Calculated properties

[r²SCAN+rVV10] OH-terminated α-cristobalite SiO2(101), 4.9 single SiOH/nm², reaction O-WCl4* + Si2H6 → O-WHCl3* + SiH2(SiH3)Cl (ligand swap with a co-reactant; following O-H* + WCl5 → O-WCl4* + HCl; the grafted W is bonded to one O and one OH of the surface), surface cell area 1.63 nm² (remark: the reference surface relaxed to a lower form): d_W-H (new bond, final state) = 1.68 Å